DFT results

When the (Si_C + Sc_Si) complex in 4H-silicon carbide (P63mc, #186) (4H polytype, charge +3, on the Si site with 4 C at 1.88 to 1.89 Å and the C site with 4 Si at 1.89 Å, atom: Sc with 6 Si at 2.30 to 2.82 Å and 4 C at 2.36 to 2.69 Å, part of the defect) is calculated with r²SCAN ΔSCF (remark: such values missed their lab check, which had only other elements; less sure, as charge may have moved towards the hole), the Sc 2p BE shift referenced to the scandium-on-silicon defect with charge -1 is 1.85 eV and the final-state contribution to the Sc 2p core-level shift relative to Sc on the Si site in charge state -1 is -0.50 eV. We ran r²SCAN ΔSCF on Ge on Al's site next to Sc on Al's site in wurtzite AlN (P63mc) (charge -1, atom: Sc with 4 N at 1.99 to 2.14 Å, part of the defect) (remark: such values missed their lab check, which had only other elements) and found that its Sc 2p BE shift referenced to the scandium-on-aluminum defect with charge 0 is -0.98 eV, its initial-state component of the Sc 2p XPS chemical shift, referenced to scandium substituting for aluminum in the 0 charge state is -0.76 eV and its final-state contribution to the Sc 2p core-level shift relative to Sc on the Al site in charge state 0 is -0.22 eV.